Computed values

PBE run on NbW3 in Fm-3m finished: bulk modulus = 270 GPa
PBEsol run on ordered InP0.75Sb0.25 in I-42m finished: volume per atom = 27.5 Å³/atom
PET-OMat-S (machine-learned potential) run on BeS2Zn in P-4m2 (remark: without LO-TO splitting) finished: top zone-centre optical mode = 552 cm-1
MACE-MPA-0 (machine-learned potential) run on TiWAlC in P63mc finished: formation energy = -0.48 eV per atom